Simulation summary

compound; system; method; remark; result
a-In–Ga–Zn–O with cation ratio In:Ga:Zn = 2:1:1; In atom (bonded to 5 O at 2.05 to 2.38 Å), non-defective cell, melt-quench realization 2; r2SCAN; "such values missed their lab check, which had only other elements; a learned potential made the glass"; "C_Q (e²qQ/h) of ¹¹⁵In 148 MHz; quadrupolar asymmetry parameter ηQ 0.24"
e + ReO2F2 → F + ReO2F+ + 2e (dissociative ionization, gas phase); -; B2GP-PLYP-D3(BJ)//ωB97X-D3(BJ); not checked against measurements; thermochemical threshold Eth(0 K) 14.35 eV
amorphous InGaZnO4 of low density (5.53 g/cm³); O atom (of those within 4 Å) whose 1s level changes most at interstitial H (charge -1); LAK on r2SCAN geometries; "such values missed their lab check; a learned potential made the glass; some sites include a lasting rearrangement of the glass; most sites probably have a lower form"; size of the quadrupole coupling C_Q of ¹⁷O (mean over the 4 sites where it's bonded to 2 In, 1 Ga and 1 Zn) 2.75 MHz
N vacancy near the h-BN/monolayer MoS2 interface; 1.8 Å into the h-BN from interface 1, at a site bonded to 3 B, Fermi level at the VBM of monolayer MoS2, against N2 molecules; r2SCAN+rVV10; "one site in one model; not converged with the cell's size; not checked against measurements"; formation energy of the defect with charge q = +1 5.40 eV
bare m-ZrO2(-111) surface; Mo atom (bonded to 2 O and 2 Cl, and to 2 O of the surface) of intact adsorbed MoO2Cl2, θ = 0.75 nm⁻²; PBEsol ΔSCF on r2SCAN+rVV10 geometries; "its lab check passed, but had no case like this; its calibration, in a metal, may not carry over; at best metastable, as a reacted form is lower; less sure, as electrons probably drifted into a level that the hole pulls down; functionals disagree widely; less sure for a transition metal in a compound"; BE(Mo 3d5/2) relative to E_vac of the surface prior to adsorption (single-line experimental calibration) 236.88 eV
3C-silicon carbide; Be on the C site (Be_C); r2SCAN with HSE06 band edges; "an unsure finite-size correction; a charge may not be stable"; "zero-phonon line for electron capture in charge state +3 1.23 eV; reorganisation energy λ for electron capture by a centre of charge +3 0.54 eV; mean phonon energy Eph for capture of an electron by the +3 charge state 53 meV; HR factor S, lower limit (e⁻ capture, charge state +3) 10.1; configuration-coordinate crossing-point barrier for electron capture by the +3 charge state 0.22 eV; emission bandwidth at 300 K for electron capture by a center of charge +3 0.45 eV"
isolated neutral Bi–Bi diatomic system; spin treatment: unrestricted, state: lowest found; scalar-relativistic ωB97M-V; unlike r2SCAN's; difference between the numbers of majority- and minority-spin electrons at 0.7 Å 4
gaseous BMe2(NMe2); name: (dimethylamino)dimethylborane; binary-encounter-Bethe (BEB) theory on Hartree-Fock orbitals with an ωB97M-V threshold; not checked against measurements; "total ionisation cross section σ_ion for 70 eV electrons 15.3 Å²; total ionisation cross section σ_ion for 100 eV electrons 15.0 Å²; total ionisation cross section σ_ion for 200 eV electrons 11.9 Å²; total ionisation cross section σ_ion for 500 eV electrons 6.95 Å²; total ionisation cross section σ_ion for 1000 eV electrons 4.21 Å²"
clean Si(001)-2×1; reaction H2S(g) → SH* + H* (dissociative adsorption) at neighbouring atoms of two dimers in one row (bare Si and bare Si), 2.36 nm² cell; r2SCAN+rVV10; not checked against measurements; "E_ads of the unreacted molecule (negative = bound) -0.67 eV; product energy referenced to the separated reactants -2.50 eV"
bare monoclinic HfO2(-111); "Si atom (in Cl3Si; bonded to 3 Cl, and to O of the surface) of reacted SiCl4 (split into Cl3Si (on Hf and O) and Cl (on Hf)), coverage 0.76 per nm²"; r2SCAN ΔSCF on r2SCAN+rVV10 geometries; "its lab check passed, but had no case like this; other products may be lower"; BE(Si 2p3/2) relative to E_vac of the surface prior to adsorption (single-line experimental calibration) 109.03 eV
the reaction Mo(PF3)3* → Mo(PF3)2* + PF3* on Si-terminated tetragonal MoSi2(112); -; harmonic transition-state theory on rev-vdW-DF2; this method missed its lab check on barriers; "200 °C forward rate constant, log10(k/s⁻¹) 4.8; 300 °C forward rate constant, log10(k/s⁻¹) 6.4; 400 °C forward rate constant, log10(k/s⁻¹) 7.5; log10 of the reverse rate constant in s⁻¹ at 300 °C, per site at unit coverages 7.8"
gas-phase ion-pair formation e⁻ + GaMe2(NC4H8) → GaMe2⁻ + NC4H8⁺ (rearranged) + e⁻; ligand: pyrrolidino; r2SCAN-D4//ωB97X-D3(BJ); not checked against measurements; thermochemical threshold Eth(0 K) 7.62 eV
F on O's site in amorphous Ga-Zn oxide (Ga:Zn = 2:1); at an O site originally bonded to Ga at 1.89 Å, Ga at 1.93 Å, Ga at 1.96 Å; HSE06 (relaxed in HSE06); "a learned potential made the glass; not checked against measurements; one site in one model; includes a lasting rearrangement of the glass"; trap depth Ec − Et (+1/-1) 0.02 eV
pristine Ru(0001); O atom (bonded to H and C) of intact adsorbed EtCOOH, θ = 0.99 nm⁻²; RPBE ΔSCF on r2SCAN+rVV10 geometries; not checked against measurements; core-level O 1s binding-energy shift (relative to O bonded to H and C in gaseous EtCOOH, after adding the adsorbate-free surface's work function) -1.90 eV
reaction ring-C6* → chain-C6* on Al/Rh-terminated RhAl(110); chain-C6: a chain of bare carbon atoms, ring-C6: a ring of bare carbon atoms; harmonic transition-state theory on rev-vdW-DF2; this method missed its lab check on barriers; "200 °C forward rate constant, log10(k/s⁻¹) 8.5; 300 °C forward rate constant, log10(k/s⁻¹) 9.4; 400 °C forward rate constant, log10(k/s⁻¹) 10.0; base-10 logarithm of the reverse reaction rate constant in s⁻¹ at 300 °C -5.1"
β-silicon nitride; S on the N site (S_N), charge -3, on the N site with 3 Si at 1.73 to 1.74 Å, atom: N with 3 Si at 1.70 to 1.98 Å, 2.9 Å from the defect; r2SCAN; -; "net Bader charge on N in the ground state -2.27 e; Bader charge difference Δq of N (defective minus pristine crystal) 0.04 e"
bare Cu(111) surface; "reaction HfCp(NMe2)3 → Hf(C5H5)(NMe2)2* + NMe2* (HfCp(NMe2)3 = (cyclopentadienyl)tris(dimethylamido)hafnium) at a full inhibitor layer of pyridine (bound by pyridine → C5H4N* + ½ H2; 4.7 per nm²), at a gas pressure of 10 Pa, in a 1.48 nm² simulation cell"; transition-state theory on optB88-vdW//r2SCAN+rVV10; "not checked against measurements; a surface atom is drawn up, over an unknown barrier; from a constrained structure, not a true saddle; with estimated vibrations"; log10 of the first-order rate constant for reaction of the adsorbed species, in s⁻¹, at 250 °C -22.1
α-AlF3(01-12), 5c site; reaction Al* + 3 F* + 2 SiCl4(g) → Al vacancy + AlFCl2(g) + 2 SiFCl3(g) at a top Al atom (originally bonded to 5 F), surface unit cell of 1.92 nm²; ωB97M-V//r2SCAN+rVV10; r2SCAN+rVV10 missed its lab check on which materials etch; overall ΔE per removed atom 4.85 eV
gas-phase ion-pair formation e⁻ + In(MeCp)Me2 → In(MeCp)Me⁺ + CH3⁻ + e⁻; -; ωB97M-V//ωB97X-D3(BJ); not checked against measurements; thermochemical threshold Eth(0 K) 8.17 eV
CH3CHCH2* dissociation to CH2CHCH2* + H* on Si-terminated PtSi(011) (cell axes ordered b < a < c); -; harmonic transition-state theory on rev-vdW-DF2; "this method missed its lab check on barriers; no saddle, as the path falls straight to the products"; "200 °C forward rate constant, log10(k/s⁻¹) 2.1; 300 °C forward rate constant, log10(k/s⁻¹) 4.0; 400 °C forward rate constant, log10(k/s⁻¹) 5.3; log10 of the reverse rate constant in s⁻¹ at 300 °C, per site at unit coverages 3.2; log10 of the reaction probability per gas-surface collision at 300 °C -0.1"
bare TiN(100) versus amorphous SiO2 with 4.1 OH per nm²; "initial uptake of RuO4 after the inhibitor butyl(dimethylamino)dimethylsilane (100 Pa; a full layer wherever it stays), at 10 Pa precursor"; transition-state theory on r2SCAN+rVV10 (no better than guessing on published processes); "this method missed its lab check on sticking probabilities; first steps on ideal surfaces, not a film's selectivity; one patch of a glass that a learned potential made; the slab has a lower form; this approach missed its lab check on selectivity; uptake on SiO2 may be too high; uptake on TiN(100) may be too high"; "lg of the uptake rate on TiN(100) relative to that on SiO2, at 150 °C 8.4; lg of the uptake rate on TiN(100) relative to that on SiO2, at 250 °C 7.3; lg of the uptake rate on TiN(100) relative to that on SiO2, at 350 °C 7.3"
SiH3Cl* on Si-terminated IrSi(011) (setting with b < a < c); -; optB88-vdW//rev-vdW-DF2; "the same calculation in rev-vdW-DF2 missed its lab check; some starts fell apart, so it may be short-lived"; "Ead (negative = bound) -0.43 eV; ΔEf (vs. SiH4(g), HCl(g), H2(g)) -1.21 eV"
the gas-phase reaction Fe(EtCp)2 → Fe(EtCp) + EtCp; -; a collision-limit estimate on ωB97M(2)//PBE0-D3(BJ); "not checked against measurements; far from the other functionals; a ground state's spin is unsure"; "log10 k∞ (s⁻¹), upper bound, 200 °C -46.2; log10 k∞ (s⁻¹), upper bound, 300 °C -34.2; log10 k∞ (s⁻¹), upper bound, 400 °C -25.8"
one Al atom on free-standing pristine monolayer MoS2 in the 1H phase, under 2% biaxial tension; -; HSE06+rVV10 on r2SCAN+rVV10 geometries; the same calculation in r2SCAN+rVV10 missed its lab check; "maximum binding energy over all sites, relative to the free atom (positive = bound) 2.03 eV; ETS (through-sheet penetration, free atom = 0) 0.44 eV"